| Compound | Case | Functional | Remark | d_min(Ta–Ta) [Å] | Longest Ta-Ta bond distance [Å] | Ta–N(ads) bond length [Å] |
|---|---|---|---|---|---|---|
| bare Ta(110) | surface Ta atom (bonded to 10 Ta, and to N of the adsorbate; level with the adsorbate-free surface's top heavy atom; one of 2 alike) beside the adsorbed product of the step NH3 → NH2* + H* (NH3 dissociates at a bond to H), coverage 0.81 per nm² | r2SCAN+rVV10 | the product may have lower forms | 2.80 | 3.39 | 2.45 |